Hg$_{8}$S$_{6}$SeTe [Pm, no. 6] by PET-OMAD-S (machine-learned potential) -> enthalpy of formation -0.2 eV/atom